Simulation summary

crystal	space group	case	theory	remark	result
Y3Au3Ag3AlGa2	Imm2	-	vdW-DF-C09	-	density of states within about 0.4 eV of the Fermi level 0.384 states/eV per atom
hafnium zirconium titanium nitride (Hf2ZrTi3N6)	C2/m	+0.8% strain applied along the [100] axis	DFT-PBEsol	-	density of states within about 0.4 eV of the Fermi level 0.382 states/eV per atom; energy relative to the unstrained cell 0.799 meV/atom; uniaxial stress, positive in tension 3.077 GPa
Sc4AsSb2Bi	P2/m	-	DFT (r2SCAN)	-	density of states within about 0.4 eV of the Fermi level 0.169 states/eV per atom
yttrium hafnium zirconium nitride (Y4HfZrN6)	C2/m	-	WC	-	density of states within about 0.4 eV of the Fermi level 0.193 states/eV per atom
Fe2Rh6AlGa3 intermetallic	I4mm	-	DFT (r2SCAN)	-	density of states within about 0.4 eV of the Fermi level 0.424 states/eV per atom; spin polarisation near the Fermi level -44.02 %; highest zone-centre vibration of the computed cell 322.4 cm⁻¹; largest spin moment on one atom 3.439 μB; energy of mixing from FeRh3Al2 and FeRh3Ga2 in the P4/mmm structure 0.349 meV/atom
Mo2RuIr5Al4	I4/mmm	-0.8% uniaxial strain along [100]	DFT-PBEsol	-	density of states within about 0.4 eV of the Fermi level 0.323 states/eV per atom; energy relative to the unstrained cell 0.963 meV/atom; uniaxial stress, positive in tension -2.865 GPa
RuPtCuAl3 intermetallic	I4/mmm	-	DFT-PBEsol	-	density of states within about 0.4 eV of the Fermi level 0.249 states/eV per atom; shear modulus (Hill average) 95.54 GPa; Young's modulus (Hill average) 244.2 GPa; highest zone-centre vibration of the computed cell 381.8 cm⁻¹; Poisson's ratio (Hill average) 0.278; longitudinal speed of sound in a polycrystal 5.821 km/s
manganese carbide (Mn2C)	I4/mcm	-	DFT (r2SCAN)	-	density of states within about 0.4 eV of the Fermi level 0.631 states/eV per atom; spin polarisation near the Fermi level 22.17 %; highest zone-centre vibration of the computed cell 406.9 cm⁻¹; largest spin moment on one atom 2.672 μB
Sr2ZnNi3Si4N2	C222	-	DFT (LDA)	-	density of states within about 0.4 eV of the Fermi level 0.346 states/eV per atom
ScSbSe	P4/nmm	-	DFT (LDA)	-	density of states within about 0.4 eV of the Fermi level 0.416 states/eV per atom
TaV intermetallic	Pm-3m	superlattice period 1 + 1	GW (G0W0@PBEsol)	-	density of states within about 0.4 eV of the Fermi level 1.584 states/eV per atom
magnesium cobalt silicide (Mg3Co4Si4)	I-43m	-	DFT (LDA)	-	density of states within about 0.4 eV of the Fermi level 0.418 states/eV per atom
cesium cadmium bromide (Cs2CdBr)	Cmcm	-	hybrid DFT (HSE06)	-	density of states within about 0.4 eV of the Fermi level 0.384 states/eV per atom
manganese cadmium zinc oxide (MnCdZnO3)	P-3m1	-	vdW-DF2	not the ground state	density of states within about 0.4 eV of the Fermi level 0.269 states/eV per atom; spin polarisation near the Fermi level 88.81 %; largest spin moment on one atom 4.386 μB
Ta2NbMn3Co3Ga3	Imm2	-	DFT-PBEsol	-	density of states within about 0.4 eV of the Fermi level 0.533 states/eV per atom; shear modulus (Hill average) 114.0 GPa; Young's modulus (Hill average) 293.9 GPa; highest zone-centre vibration of the computed cell 292.0 cm⁻¹; energy of mixing from TaMnCoGa and NbMnCoGa in the F-43m structure -0.223 meV/atom; Poisson's ratio (Hill average) 0.289
niobium diselenide	C2/m	-	SCAN+rVV10	-	density of states within about 0.4 eV of the Fermi level 0.525 states/eV per atom
As4Se3O4	Amm2	-	hybrid DFT (HSE06)	-	density of states within about 0.4 eV of the Fermi level 0.048 states/eV per atom
MnRu2Bi	Immm	-	hybrid DFT (HSE06)	-	density of states within about 0.4 eV of the Fermi level 0.370 states/eV per atom; spin polarisation near the Fermi level 55.97 %; largest spin moment on one atom 4.241 μB
platinum aluminum gallium germanide (Pt4AlGa3Ge4)	P-43m	-2% strain applied along the [001] axis	DFT (r2SCAN)	-	density of states within about 0.4 eV of the Fermi level 0.288 states/eV per atom; energy relative to the unstrained cell 1.026 meV/atom; uniaxial stress, positive in tension -1.042 GPa
ThCr2Si2-type GdIr2Si2	-	biaxial ε_∥ = -1%, (001) plane	DFT (r2SCAN)	-	density of states within about 0.4 eV of the Fermi level 0.296 states/eV per atom; highest zone-centre vibration of the computed cell 474.3 cm⁻¹; largest spin moment on one atom 7.170 μB; energy relative to the unstrained cell 4.324 meV/atom; mean in-plane stress, positive in tension -4.205 GPa
HfPt4Se9Te	P3m1	biaxial ε_∥ = +1.6%, (0001) plane	rMS-RPBEl	-	density of states within about 0.4 eV of the Fermi level 0.250 states/eV per atom
Cr2IrRh intermetallic	P4/mmm	-	hybrid DFT (HSE06)	-	density of states within about 0.4 eV of the Fermi level 0.543 states/eV per atom; highest zone-centre vibration of the computed cell 246.0 cm⁻¹
Ta4CoGe	I422	-	DFT (LDA)	-	density of states within about 0.4 eV of the Fermi level 0.826 states/eV per atom
Rh2PdAuNi4Ge4	I4mm	-	DFT (r2SCAN)	-	density of states within about 0.4 eV of the Fermi level 0.299 states/eV per atom; highest zone-centre vibration of the computed cell 309.6 cm⁻¹; energy of mixing from RhPdNi2Ge2 and RhAuNi2Ge2 in the P4mm structure -5.379 meV/atom